First-principles data

HSE06 predicts that P on Ge's site next to a vacancy of Ge in diamond-cubic Ge (Fd-3m) (at the measured lattice, charge 0, spin 1/2, about Cs symmetry, nucleus: Ge with 4 Ge at 2.44 to 2.48 Å, 2.48 Å from the atom with the most spin, mean of 2 alike) (remark: probably depends on the cell's size; sensitive to the k-mesh; rough, as it's sensitive to the k-mesh; the isotropic part lacks core polarization) has a ⁷³Ge hyperfine principal value A1 (ordered by increasing magnitude) of -3.26 MHz, an intermediate-magnitude principal value of the ⁷³Ge hyperfine tensor of -4.10 MHz and a germanium-73 hyperfine interaction along the principal axis of strongest coupling of -11.0 MHz.